First-principles data

gaseous Fe(cod)⁺, quartet, cation of: (1,5-cyclooctadiene)iron by ωB97X-D3(BJ) -> Hirshfeld charge on Fe 0.48 e, q_Hirsh(1,5-COD) 0.52 e, Hirshfeld spin density on Fe 2.98, Hirshfeld spin population on the 1,5-cyclooctadiene ligand 0.02